CaMgOS (Pca2₁) by r2SCAN => O 2p PDOS per atom integrated over occupied states 5.5, DOS-weighted average of E − E_VBM over occupied O 2p states -2.16 eV, S 3p PDOS per atom integrated over occupied states 5.4, DOS-weighted average of E − E_VBM over occupied S 3p states -1.21 eV
CuInGa (P4/nmm) by r2SCAN => avg. Bader charge (Cu) -0.46 e, avg. Bader charge (In) 0.26 e, avg. Bader charge (Ga) 0.20 e
MnFeCoSb (F4̄3m) by r2SCAN => interband ε_2 at 3 eV 27, interband ε_2 at 5 eV 6.1
Sr₃Cr₂MoO₉ (P3̄m1) by r2SCAN+U => enthalpy of formation -2.8 eV per atom